Simulation summary

formula; space group; system; functional; computed E_gap [eV]
Pd2Ta(010) slab; Immm, No. 71; t_film = 7.7 Å; HSE; 0.00